With r²SCAN on r²SCAN+rVV10 geometries, we obtain for the reaction Si-H + CH3OH → Si-OCH3 + H2 of one molecule with one Si-H bond in hydrogenated amorphous silicon carbide (SiC:H) with 42% H (modelled as Si40C44H60) (lowest found in a search over such bonds) (remark: barely checked against measurements; the glass is a bond-switching model; probably about 0.2 eV too low, to judge by coupled cluster on molecules) a transition state energy ETS (referenced to the free gas and pristine glass) of 1.48 eV.